Simulation summary

Formula & System & Theory & Remark & Result \\
\hline
In-Ga-Zn oxide (amorphous, 2:1:1 metal atomic ratio) & O atom (bonded to 3 In and 1 Ga; 3.52 Å from the defect) at interstitial H (charge +1; as a hydroxyl; nearest metals Ga at 2.4 Å, Ga at 2.6 Å, Ga at 2.8 Å, In at 3.1 Å and Zn at 3.1 Å) & HSE06 on r2SCAN geometries & such values missed their lab check; a learned potential made the glass & C_Q (e²qQ/h) of ¹⁷O -2.99 MHz \\
In-Ga-Zn oxide (amorphous, 2:3:1 metal atomic ratio) & O atom (bonded to 1 In, 1 Ga and 2 Zn; 3.69 Å from the defect) at an O vacancy holding one H (charge -1; as H on metal; the missing O was bonded to 1 In, 2 Ga and 1 Zn; nearest metals Zn at 1.6 Å, Ga at 2.0 Å, Ga at 2.1 Å, In at 2.5 Å and Ga at 2.9 Å) & LAK on r2SCAN geometries & such values missed their lab check; a learned potential made the glass; it may ionize in a larger cell; metals trap two of the electrons, and in HSE06 such forms are almost never as stable as charge +1 & C_Q (e²qQ/h) of ¹⁷O -3.71 MHz \\
amorphous oxide of In and Zn in the atomic ratio 1:2 & O atom (bonded to 1 In and 3 Zn; 3.19 Å from the defect) at an O vacancy holding two H (charge +2; as one H on metal and a hydroxyl; the missing O was bonded to 2 In and 2 Zn; nearest metals Zn at 1.9 Å, In at 2.4 Å, Zn at 2.7 Å, In at 2.7 Å and Zn at 3.1 Å) & r²SCAN & such values missed their lab check; a learned potential made the glass & C_Q (e²qQ/h) of ¹⁷O -2.94 MHz; asymmetry η$_{Q}$ of the quadrupole coupling tensor 0.79 \\
amorphous oxide of In and Ga in the atomic ratio 1:5 & O atom (bonded to 3 Ga; to 1 In and 3 Ga without the defect; 3.42 Å from the defect) at an O vacancy with two H 4.2 and 7.2 Å away (charge +2; as one H on metal and a hydroxyl; the missing O was bonded to 3 Ga; the metals nearest to the vacant site are Ga at 1.9 Å, Ga at 2.2 Å, Ga at 2.3 Å, Ga at 3.0 Å and Ga at 3.0 Å) & LAK on r2SCAN geometries & such values missed their lab check; a learned potential made the glass & C_Q (e²qQ/h) of ¹⁷O 4.53 MHz \\
amorphous oxide of In and Zn in the atomic ratio 2:1 & O atom (bonded to 4 In; 3.44 Å from the defect) at an O vacancy holding one H (charge -1; as H on metal; the missing O was bonded to 4 In; nearest metals In at 1.7 Å, In at 2.4 Å, In at 2.5 Å, In at 2.5 Å and Zn at 2.8 Å) & HSE06 on r2SCAN geometries & such values missed their lab check; a learned potential made the glass; it may ionize in a larger cell; metals trap two of the electrons, and in HSE06 such forms are almost never as stable as charge +1; includes a lasting rearrangement of the glass & C_Q (e²qQ/h) of ¹⁷O -2.50 MHz \\
amorphous oxide of Ga and Zn in the atomic ratio 5:1 & O atom (bonded to 3 Ga; 3.99 Å from the defect) (the lower in coupling of 2 such) at interstitial H (charge +1; as a hydroxyl; nearest metals Ga at 2.3 Å, Ga at 2.4 Å, Ga at 2.5 Å, Ga at 2.6 Å and Ga at 3.4 Å) & LAK on r2SCAN geometries & such values missed their lab check; a learned potential made the glass; includes a lasting rearrangement of the glass & C_Q (e²qQ/h) of ¹⁷O 4.54 MHz \\
In-Ga-Zn oxide (amorphous, 1:2:1 metal atomic ratio) & O atom (of a hydroxyl; neighbours Ga at 1.93 Å (which has 4 O), Zn at 1.98 Å (4 O), In at 2.43 Å (6 O); H at 0.985 Å; 0.99 Å from the defect) at an O vacancy holding two H (charge +2; as one H on metal and a hydroxyl; the missing O was bonded to 2 Ga and 1 Zn; nearest metals Ga at 1.6 Å, Zn at 2.7 Å, Ga at 2.8 Å, Ga at 2.8 Å and Ga at 3.1 Å) & HSE06 on r2SCAN geometries & such values missed their lab check; a learned potential made the glass & C_Q (e²qQ/h) of ¹⁷O -4.29 MHz; asymmetry η$_{Q}$ of the quadrupole coupling tensor 0.43 \\
In-Ga-Zn oxide (amorphous, 1:1:2 metal atomic ratio) & O atom (bonded to 2 Ga and 1 Zn at 1.84 to 2.01 Å), quenched, defect-free, sample ID 7 & r2SCAN with semicore states & such values missed their lab check; a learned potential made the glass & C_Q (e²qQ/h) of ¹⁷O 5.40 MHz \\
In-Ga-Zn oxide (amorphous, 5:1:3 metal atomic ratio) & O atom (bonded to 1 In, 1 Ga and 2 Zn; 3.21 Å from the defect) at an O vacancy holding one H (charge +1; as H on metal; the missing O was bonded to 2 In and 2 Zn; nearest metals Zn at 1.9 Å, Zn at 2.0 Å, In at 2.2 Å, In at 2.4 Å and Ga at 3.3 Å) & r²SCAN & such values missed their lab check; a learned potential made the glass & C_Q (e²qQ/h) of ¹⁷O -1.88 MHz; asymmetry η$_{Q}$ of the quadrupole coupling tensor 0.62 \\
amorphous In-Ga-Zn oxide (In:Ga:Zn = 3:2:1) & O atom (bonded to 3 In and 1 Zn; 3.34 Å from the defect) at an O vacancy holding one H (charge -1; as H on metal; the missing O was bonded to 1 In, 1 Ga and 2 Zn; nearest metals Ga at 1.8 Å, Zn at 2.1 Å, In at 2.4 Å, Zn at 2.7 Å and Ga at 3.2 Å) & r²SCAN & such values missed their lab check; a learned potential made the glass; it may ionize in a larger cell; metals trap two of the electrons, and in HSE06 such forms are almost never as stable as charge +1 & C_Q (e²qQ/h) of ¹⁷O -1.63 MHz; asymmetry η$_{Q}$ of the quadrupole coupling tensor 0.14 \\
amorphous oxide of Ga and Zn in the atomic ratio 1:5 & O atom (bonded to 1 Ga and 2 Zn; 2.64 Å from the defect) at an O vacancy holding one H (charge +1; as H on metal; the missing O was bonded to 2 Ga and 1 Zn; nearest metals Ga at 1.9 Å, Ga at 2.0 Å, Zn at 2.6 Å, Zn at 3.0 Å and Zn at 3.4 Å) & LAK on r2SCAN geometries & such values missed their lab check; a learned potential made the glass & C_Q (e²qQ/h) of ¹⁷O 4.92 MHz \\
In-Ga-Zn oxide (amorphous, 1:1:4 metal atomic ratio) & O atom (bonded to 1 In and 3 Zn at 1.96 to 2.19 Å), quenched, defect-free, sample ID 5 & LAK on r2SCAN geometries & such values missed their lab check; a learned potential made the glass & C_Q (e²qQ/h) of ¹⁷O -1.84 MHz \\